DFT results

* GeC in P3m1, -3% biaxial strain in the (0001) plane: GFN1-xTB (tight binding) energy difference ΔE with respect to the unstrained lattice 28.53 meV per atom, mean biaxial stress (tension positive) -12.89 GPa
* Ni₆FeMn in Fm-3m, -1.5% biaxial strain in the (001) plane: MACE-MPA-0 (machine-learned potential) energy difference ΔE with respect to the unstrained lattice 5.113 meV per atom, mean biaxial stress (tension positive) -5.014 GPa